With rev-vdW-DF2, we obtain for L1₁-ordered PtCu (under an applied pressure of 3 GPa) (remark: without LO-TO splitting) a maximum zone-center phonon frequency (no LO-TO splitting) of 238 cm⁻¹.
With HISS, we obtain for Cr$_7$Ge (space group #200) ((001) plane strained biaxially by -0.5%) a density of states within about 0.2 eV of the Fermi energy of 0.451 states/eV per atom, an energy relative to the unstrained structure of 1.176 meV atom⁻¹ and an average in-plane stress (σ$_{xx}$ + σ$_{yy}$)/2 (tensile > 0) of -3.430 GPa.